tetragonal In2Te5 (I4/m, tetragonal); DFT-PBEsol; C13: 8.80 GPa; C33: 54.34 GPa; C44: 12.28 GPa; Hill-averaged Poisson ratio: 0.197; longitudinal acoustic velocity (polycrystalline average): 2.563 km s⁻¹; polycrystalline shear wave velocity: 1.575 km s⁻¹
GaAl3O6 (R3), +1.5% biaxial strain in the (0001) plane, other dimensions held; MACE-MPA-0 (machine-learned potential) (remark: without LO-TO splitting); top zone-centre optical mode: 677 1/cm